DFT results

- monoclinic InGaTe₃ (Cc), mobile electrons: HSE06 + spin-orbit coupling Seebeck coefficient (1e+18 cm⁻³ doping, 600 K) -587 μV K⁻¹, Seebeck coefficient (1e+19 cm⁻³ doping, 600 K) -390 μV K⁻¹, Seebeck coefficient (1e+20 cm⁻³ doping, 600 K) -205 μV K⁻¹, Seebeck coefficient (1e+21 cm⁻³ doping, 600 K) -79 μV K⁻¹